DFT results

Q: What does DFT-r2SCAN give for tetragonal AuZn4 (space group I4/m, no. 87)?
A: The mean atomic volume is 15 Å³ per atom.